DFT results

Ga₂B₄As₃Sb₃ (No. 156) / PBEsol+D3 (remark: doubtful: the gap is so narrow that the bands may be inverted) / hole mass (harmonic mean over directions): 0.179 m_e
Ti8InC4 (I4/m) / mBEEF / density of states within about 0.4 eV of the Fermi level: 0.573 states/eV per atom
Be₂Zn₅S₇ (No. 160), +1% biaxial strain in the (0001) plane / r2SCAN+rVV10 / volume: 18.2 Å³/atom
Mg₂MnCl₆ (No. 12), spins alternating (010) planes / B3PW91 / calculated band gap: 5.03 eV